First-principles data

According to PBEsol, GeSi7 (R3) (+1.12% shear strain between [1-100] and [0001]) has a mean density of states in a window of roughly ±0.2 eV centred on E_F of 0.127 states/eV per atom, an E_strain of 0.439 meV/atom and a τ_shear of 0.674 GPa. At the PBEsol level, niobium phosphide (Fm3̄m, No. 225) shows a mean density of states in a window of roughly ±0.2 eV centred on E_F of 0.731 states/eV per atom, an average band velocity magnitude at E_F of 6.729 10⁵ m/s and a relative energy E_rel (reference: Pnma structure) of 265.0 meV/atom. According to PBE, TiPd₂Ag (Fm3̄m, No. 225) has a mean density of states in a window of roughly ±0.2 eV centred on E_F of 0.991 states/eV per atom and an average band velocity magnitude at E_F of 3.469 10⁵ m/s. At the PBEsol level, platinum digermanide (Pnnm, No. 58) (+2% biaxial (001) strain at constant perpendicular cell length) shows a mean density of states in a window of roughly ±0.2 eV centred on E_F of 0.378 states/eV per atom, an E_strain of 13.79 meV/atom and a mean in-plane stress σ_∥ (positive = tensile) of 6.632 GPa. At the PBEsol level, Gd₂TiAlO₆ (Fm3̄m, No. 225) (remark: doubtful) shows a mean density of states in a window of roughly ±0.2 eV centred on E_F of 0.752 states/eV per atom and a spin polarisation of the electronic states near the Fermi level of -95.32 %. At the WC level, MoSi2-type Au2Al (I4/mmm) shows a mean density of states in a window of roughly ±0.2 eV centred on E_F of 0.239 states/eV per atom and an average band velocity magnitude at E_F of 11.55 10⁵ m/s. At the r2SCAN level, niccolite (nickel arsenide) (+2% biaxial (101̄0) strain at constant perpendicular cell length) shows a mean density of states in a window of roughly ±0.2 eV centred on E_F of 0.523 states/eV per atom, an average band velocity magnitude at E_F of 5.817 10⁵ m/s, an E_strain of 10.37 meV/atom and a mean in-plane stress σ_∥ (positive = tensile) of 5.714 GPa. At the r2SCAN level, Cu2CoSn (Fm-3m) (remark: doubtful) shows a mean density of states in a window of roughly ±0.2 eV centred on E_F of 0.916 states/eV per atom, an average band velocity magnitude at E_F of 3.062 10⁵ m/s, a spin polarisation of the electronic states near the Fermi level of -69.71 % and a largest atomic spin magnetic moment of 1.505 Bohr magnetons. According to PBEsol, IrCu (P6̄m2, No. 187) (uniaxial strain ∥ [11̄00]: -2.25%, transverse dimensions constant) has a mean density of states in a window of roughly ±0.2 eV centred on E_F of 1.134 states/eV per atom, an average band velocity magnitude at E_F of 3.154 10⁵ m/s, an E_strain of 10.30 meV/atom and a stress along the uniaxial loading direction (positive for tension) of -11.59 GPa. According to PBEsol, rock-salt silicon carbide has a mean density of states in a window of roughly ±0.2 eV centred on E_F of 0.141 states/eV per atom and a relative energy E_rel (reference: R3m structure) of 657.3 meV/atom. According to revPBE, NiCu (P6̄m2, No. 187) (using the NiPt cell parameters) (remark: doubtful) has a mean density of states in a window of roughly ±0.2 eV centred on E_F of 1.101 states/eV per atom and a spin polarisation of the electronic states near the Fermi level of -47.66 %. At the PBE level, W3Ni2 (I4/mmm) (remark: doubtful) shows a mean density of states in a window of roughly ±0.2 eV centred on E_F of 0.387 states/eV per atom. At the RPBE level, SiGe (P6₃/mmc, No. 194) (remark: doubtful) shows a mean density of states in a window of roughly ±0.2 eV centred on E_F of 0.352 states/eV per atom. According to r2SCAN, CaSi2 (P-3m1) (on the lattice of BaSi2) has a mean density of states in a window of roughly ±0.2 eV centred on E_F of 0.149 states/eV per atom. At the r2SCAN level, Al (Fm-3m) shows a mean density of states in a window of roughly ±0.2 eV centred on E_F of 0.363 states/eV per atom and an average band velocity magnitude at E_F of 15.45 10⁵ m/s. At the r²SCAN+D3(BJ)-ATM+SOC level, W₄Ag₃ (Fmm2, No. 42) (-4.5% uniaxial strain parallel to [001]) shows a mean density of states in a window of roughly ±0.2 eV centred on E_F of 0.528 states/eV per atom. At the rSCAN level, ReMnAl₂Sn₂ (P4̄m2, No. 115) shows a mean density of states in a window of roughly ±0.2 eV centred on E_F of 0.278 states/eV per atom, a spin polarisation of the electronic states near the Fermi level of -33.26 % and a largest atomic spin magnetic moment of 3.168 Bohr magnetons. Experimentally, Cu (Fm-3m) has a shear modulus of 48.3 GPa (fcc), a Young's modulus of 125 GPa (annealed), a C11 of 168.4 GPa (cubic, single crystal, 298 K) and a C12 of 121 GPa (fcc, single crystal, 298 K). According to r2SCAN, fcc copper has a mean density of states in a window of roughly ±0.2 eV centred on E_F of 0.285 states/eV per atom, an average band velocity magnitude at E_F of 11.41 10⁵ m/s, a VRH shear modulus G of 57.83 GPa, a modulus of elasticity (Hill average) of 155.3 GPa, an elastic stiffness coefficient c11 of 202.7 GPa and an elastic stiffness coefficient c12 of 145.2 GPa. According to PBEsol, Li2CdPb (Fm-3m) (on the lattice of Li2CdSb) has a mean density of states in a window of roughly ±0.2 eV centred on E_F of 0.321 states/eV per atom. According to optB88-vdW, AgY (Pm3̄m, No. 221) has a mean density of states in a window of roughly ±0.2 eV centred on E_F of 0.670 states/eV per atom and an average band velocity magnitude at E_F of 5.338 10⁵ m/s. According to PBE, TaMoSTe₃ (P3m1, No. 156) has a mean density of states in a window of roughly ±0.2 eV centred on E_F of 0.634 states/eV per atom. According to LAK, tetragonal molybdenum disilicide has a mean density of states in a window of roughly ±0.2 eV centred on E_F of 0.063 states/eV per atom. According to r2SCAN, Fe₅Co₂PtNi₂ (P4/mmm, No. 123) (at 6 gigapascals) has a mean density of states in a window of roughly ±0.2 eV centred on E_F of 0.939 states/eV per atom, a spin polarisation of the electronic states near the Fermi level of -71.14 % and a largest atomic spin magnetic moment of 3.137 Bohr magnetons. According to PBE, CuPTe₂ (R3m, No. 160) (at 4 gigapascals) has a mean density of states in a window of roughly ±0.2 eV centred on E_F of 0.563 states/eV per atom and an average band velocity magnitude at E_F of 6.623 10⁵ m/s.